Simulation summary

We ran detailed balance with unit sticking on rev-vdW-DF2 on MoOI2 adsorbed on the Mo (321) facet (remark: this method missed its lab check on binding energies; a bond is so stretched that an adsorbate may be little more than its pieces; some starts fell apart, so it may be short-lived) and found that its log10 k_des(200 °C) in s⁻¹ is -59.8, its log10 k_des(300 °C) in s⁻¹ is -46.1 and its log10 k_des(400 °C) in s⁻¹ is -36.5.

When the gas-phase ion-pair formation e⁻ + IrCp(CO)(N2) → Ir(CO)(N2)⁺ + Cp⁻ + e⁻ is calculated with ωB97M-V//ωB97X-D3(BJ) (remark: not checked against measurements; far from the other functionals), the 0 K thermochemical threshold energy is 9.73 eV.

When polar orthorhombic (Pca21) Hf0.5Zr0.5O2 with Ge on 6.25% of the cation sites ((001) film at -1% biaxial strain, one quasi-random Hf15Zr15Ge2O64 cell, lowest unconstrained path found for polarization reversal in 32 formula units) is calculated with DFT (LDA) (remark: not checked against measurements), the polarization reversal barrier is 17.8 meV per formula unit.

When P42/nmc ZrO2 containing 1.56% uncompensated V_O per O site (clamped to the polar phase's (001) plane at +2% biaxial strain, in its own lowest orientation, Zr32O63 cell) is calculated with r²SCAN+rVV10 (remark: the tetragonal cell is distorted, and is tetragonal only on average), the effective coordination number of zirconium is 6.4, the average bond length of Zr is 2.133 Å, the effective coordination number of oxygen is 3.3 and the average bond length of O is 2.136 Å.

We ran DD-PBE0 on HSE06 geometries on Nb at an interstitial site in Si (charge +1, spin 1, about C3v symmetry, nucleus: Si with 4 Si at 2.33 to 2.46 Å and 1 Nb at 2.44 Å, 2.44 Å from the atom with the most spin) (remark: sensitive to the k-mesh; rough, as it's sensitive to the k-mesh; the isotropic part lacks core polarization) and found that its ²⁹Si isotropic hf coupling (Axx + Ayy + Azz)/3 is 9.46 MHz and its anisotropic ²⁹Si hyperfine constant b (A∥ = a + 2b) is 0.20 MHz.

When the gas-phase dissociative ionization e⁻ + Co(SiH3)(CO) → Co(CO)⁺ + SiH3 + 2 e⁻ is calculated with r²SCAN-D4//ωB97X-D3(BJ) (remark: not checked against measurements), the 0 K thermochemical threshold energy is 9.80 eV.

When an O atom (neighbours Zn at 1.95 Å (which has 3 O), Zn at 1.99 Å (4 O), In at 2.07 Å (4 O); 2.84 Å from the defect) at an O vacancy holding one H (charge +1; as H on metal; the missing O was bonded to 1 In, 1 Ga and 2 Zn; nearest metals Zn at 2.0 Å, Zn at 2.0 Å, Ga at 2.2 Å, In at 2.9 Å and Zn at 3.1 Å) in amorphous In-Ga-Zn oxide (In:Ga:Zn = 2:1:2) is calculated with DFT (r2SCAN) (remark: not checked against measurements; a learned potential made the glass; includes a lasting rearrangement of the glass; without the cell's charged background, about 0.2 eV higher per unit of positive charge; with the core hole its sign may differ), the initial-state O 1s core-level binding energy shift relative to the O average in the defect-free film is 0.58 eV and the initial-state contribution to the O 1s binding energy shift, referenced to the same atom with no defect present is 0.58 eV.

We ran hybrid DFT (HSE06) on a pair made of the O vacancy and a Mg substitutional on Hf in monoclinic HfO2 [P21/c, no. 14] (charge +1, spin 1/2, on the O site with 3 Hf at a mean 2.08 Å, about C1 symmetry, nucleus: Hf with 7 O at 2.02 to 2.24 Å, 2.18 Å from the atom with the most spin) (remark: this charge is never the stable one) and found that its N↑ − N↓ in the atom's Voronoi cell is -0.010 electrons, its integrated p spin density inside the atomic PAW sphere is -0.001 electrons and its atomic d spin population ρd (PAW sphere) is -0.010 electrons.

We ran DFT (r2SCAN) on an O atom (bonded to 3 In and 1 Zn; 3.58 Å from the defect) at interstitial H (charge +1; as a hydroxyl; nearest metals Zn at 2.5 Å, Zn at 2.6 Å, Zn at 2.6 Å, Zn at 2.7 Å and Zn at 2.7 Å) in amorphous In-Zn mixed oxide with a molar In-to-Zn ratio of 1:1 (remark: such values missed their lab check; a learned potential made the glass; the structure isn't a minimum in HSE06; includes a lasting rearrangement of the glass) and found that its C_Q(¹⁷O) is 1.63 MHz and its EFG asymmetry parameter η is 0.65.

When Te-substituted α-PbO2-type TiO2 (1 Te_Ti per 8 f.u.) (stress-free) is calculated with DFT (LDA) (remark: the same calculation in r2SCAN+rVV10 missed its lab check; these methods wrongly put other TiO2 phases below rutile; the α-PbO2-type cell's phonons weren't tested), the energy relative to rutile is -28.7 meV per formula unit.

We ran DLPNO-CCSD(T)/CBS//B3LYP-D4 plus ωB97M-V/SMD solvation with no outer waters on the aqueous equilibrium [Bi(H2O)8]³⁺ + C2H2N3⁻ ⇌ [Bi(C2H3N3)(OH)(H2O)4]²⁺ + 3 H2O (ligand, in any protonation state: 1,2,4-triazole) (remark: the same calculation in ωB97M-V/SMD missed its lab check; the method's mean absolute error on like measurements is 9.5 log units) and found that its decadic logarithm of the complexation constant at 25 °C is 18.3.

We ran DD-PBE0 on the N-for-O substitution in amorphous In-Ga oxide with 1 In to every 2 Ga (remark: a learned potential made the glass; not checked against measurements, and a related check on crystals missed) and found that its spread (1σ) of the +1/-1 defect transition level over sites is 0.21 eV and its standard deviation over sites of the (+1/-1) transition level above the valence band maximum is 0.23 eV.